| Crystal | Space group | Method | Direct absorption coefficient at 589 nm [per μm] |
|---|---|---|---|
| C18H10O3S3 | P-1, no. 2 | r²SCAN+rVV10 shifted to the HSE06 gap | 8.4 |
| RbAg5Cl8 | P-1, no. 2 | r²SCAN+rVV10 shifted to the HSE06 gap | 14 |